Calculated properties

Crystal & Symmetry & Case & Method & Result \\
\hline
PbHfSe3Te & #156 & +1.6% equibiaxial strain in (0001) & SCAN+rVV10 & electronic DOS in a window of about ±0.2 eV centered on the Fermi energy 0.192 states/eV per atom \\
D022 VNi3 & I4/mmm & -0.8% uniaxial strain along [001] & r2SCAN meta-GGA & electronic DOS in a window of about ±0.2 eV centered on the Fermi energy 0.605 states/eV per atom; mean magnitude of the group velocity on the Fermi surface 2.922 10⁵ m/s; strain energy 0.429 meV per atom; uniaxial stress (tension positive) -1.722 GPa \\
Ni3Ba & #166 & uniaxial strain ε = +1% along [0001] & DFT-LDA & electronic DOS in a window of about ±0.2 eV centered on the Fermi energy 0.868 states/eV per atom; mean magnitude of the group velocity on the Fermi surface 2.870 10⁵ m/s; strain energy 0.585 meV per atom; uniaxial stress (tension positive) 1.311 GPa \\
InHgPTe & #160 & - & SCAN+rVV10 & electronic DOS in a window of about ±0.2 eV centered on the Fermi energy 0.036 states/eV per atom \\
Zn2Ag4La & #139 & constrained to the LaAg4Al2 lattice & r²SCAN+D3(BJ)-ATM+SOC & electronic DOS in a window of about ±0.2 eV centered on the Fermi energy 0.459 states/eV per atom \\
SnCu2Ba & #166 & - & r2SCAN meta-GGA & electronic DOS in a window of about ±0.2 eV centered on the Fermi energy 0.341 states/eV per atom; mean magnitude of the group velocity on the Fermi surface 6.456 10⁵ m/s; direction-averaged Drude plasma frequency 4.229 eV; bare in-plane plasma frequency ωp,ab 4.879 eV; (ρλ)_avg over directions 20.78 10⁻¹⁶ Ω m²; ρλ figure of merit for basal-plane transport 16.34 10⁻¹⁶ Ω m² \\
YSc3O & #221 & at p = 0.5 GPa & PBEsol+SOC & electronic DOS in a window of about ±0.2 eV centered on the Fermi energy 1.455 states/eV per atom \\
PbZnAg2Te4 & #82 & - & rev-vdW-DF2 & electronic DOS in a window of about ±0.2 eV centered on the Fermi energy 0.204 states/eV per atom \\